Computed values

crystal, case, method, remark, result
Ru(0001) surface covered by a quarter monolayer of oxygen on hcp sites in a (2×2) pattern, "reaction Ru(tmm)(CO)3 → Ru(tmm)(CO)2* + CO* (Ru(tmm)(CO)3 = tricarbonyl(trimethylenemethane)ruthenium) at a full inhibitor layer of (dimethylamino)trimethylsilane (bound by SiMe3(NMe2) → SiC3H9* + C2H6N*; 1.1 per nm²), less one molecule per cell,, in-plane cell area 1.76 nm²", r2SCAN+rVV10, not checked against measurements, "energy of the transition state with respect to the separated reactants -2.56 eV; transition-state energy relative to the adsorbed state 0.47 eV; ETS(inhibited) − ETS(uninhibited), each at its best site 0.25 eV; final-state energy with products adsorbed, relative to reactants at infinite separation -3.28 eV"
amorphous HfO2 with 6.7 OH per nm², "reaction Hf(NO3)4 → Hf(NO3)3* + NO3* at a full inhibitor layer of (dimethylamino)trimethylsilane (bound by SiMe3(NMe2) + H* → SiC3H9* + C2H7N; 2.5 per nm²), less one molecule per cell,, 1.19 nm² cell", ωB97M-V//r2SCAN+rVV10, not checked against measurements; one patch of a glass that a learned potential made, "energy of the transition state with respect to the separated reactants -1.94 eV; transition-state energy relative to the adsorbed state 0.49 eV; ETS(inhibited) − ETS(uninhibited), each at its best site 0.44 eV; final-state energy with products adsorbed, relative to reactants at infinite separation -2.42 eV"
bare W(110) slab, "reaction HfCp(NMe2)3 → C11H22HfN3* + H* (by C-H scission; HfCp(NMe2)3 = (cyclopentadienyl)tris(dimethylamido)hafnium) at a full inhibitor layer of butyltrihydroxysilane (bound by Si(nBu)(OH)3 → SiC4H11O3* + ½ H2; 5.4 per nm²), in-plane cell area 1.48 nm²", r2SCAN+rVV10, "not checked against measurements; a surface atom is drawn up, over an unknown barrier; from a constrained structure, not a true saddle; its electronic state is in doubt", "energy of the transition state with respect to the separated reactants 9.37 eV; transition-state energy relative to the adsorbed state 9.92 eV; ETS(inhibited) − ETS(uninhibited), each at its best site 12.58 eV"
bare Cu(111) slab, "reaction SiH2(NEt2)2 → C8H21N2Si* + H* (by C-H scission; SiH2(NEt2)2 = bis(diethylamino)silane) at a full inhibitor layer of aniline (bound by aniline → C6H6N* + ½ H2; 5.4 per nm²), less one molecule per cell,, in-plane cell area 1.48 nm²", optB88-vdW//r2SCAN+rVV10, not checked against measurements, "energy of the transition state with respect to the separated reactants 1.66 eV; transition-state energy relative to the adsorbed state 2.46 eV; ETS(inhibited) − ETS(uninhibited), each at its best site 1.82 eV; final-state energy with products adsorbed, relative to reactants at infinite separation 1.23 eV"
clean (100)-oriented TiN surface, "reaction [C6H5N]H* + Mn(iPr-amd)2 → [C6H5N]Mn(iPr-amd)* + HiPr-amd (Mn(iPr-amd)2 = bis(N,N'-diisopropylacetamidinato)manganese) at a full inhibitor layer of aniline (bound by aniline → C6H6N* + ½ H2; 4.5 per nm²), less one molecule per cell,, in-plane cell area 1.78 nm²", optB88-vdW//r2SCAN+rVV10, not checked against measurements; a higher saddle may lie on the way; an unconfirmed saddle, energy of the transition state with respect to the separated reactants 1.72 eV; transition-state energy relative to the adsorbed state 2.91 eV